At the DFT (PBE) level, FeRbTe₂ [C2/c, No. 15] shows a mean distance from the Rb site to its 8 nearest neighbours of 3.844 Å.